| Formula | System | Method | Remark | Quadrupole coupling C_Q of ¹⁷O [MHz] |
|---|---|---|---|---|
| a-InGaZnO4 (cooling rate 3 K/ps) | O atom (bonded to 2 In and 1 Zn at 1.97 to 2.17 Å), defect-free, quenched sample 1 | LAK on r2SCAN geometries | such values missed their lab check; a learned potential made the glass | 3.94 |